Computed values

Hf3Sb [Pm-3m] was studied in DFT-LDA (remark: without LO-TO splitting), where its maximum zone-center phonon frequency (no LO-TO splitting) equals 166 cm⁻¹.

Rb4RuO4 [C2/m] (+3.38% shear strain between [100] and [010]) was studied in GGA-PBEsol (remark: without LO-TO splitting), where its maximum zone-center phonon frequency (no LO-TO splitting) equals 687 cm⁻¹.

Within rVV10, Sn3As2P [C2/m] is found to have a heat of formation of -0.02 eV per atom.

PdZrSrBaO6 [F-43m] was studied in HSE, where its heat of formation equals -2.42 eV per atom.